Task: estimate the r²SCAN result for RaBiO(BO3) (space group Pnma).
Answer: number of electrons in occupied 6s states per Bi atom 1.7, Bi 6s-band center vs. VBM (occupied states) -8.01 eV, number of electrons in occupied 6p states per Bi atom 1.5, Bi 6p-band center vs. VBM (occupied states) -2.47 eV, number of electrons in occupied 2p states per B atom 1.0 and B 2p-band center vs. VBM (occupied states) -4.06 eV

Q: What does r2SCAN+rVV10 give for C$_{10}$H$_{12}$N$_2$O$_4$S (space group P-1)?
A: The number of electrons in occupied 2p states per C atom is 2.5, the C 2p-band center vs. VBM (occupied states) is -5.80 eV, the number of electrons in occupied 1s states per H atom is 0.6, the H 1s-band center vs. VBM (occupied states) is -6.05 eV, the number of electrons in occupied 2p states per O atom is 4.4 and the O 2p-band center vs. VBM (occupied states) is -4.56 eV.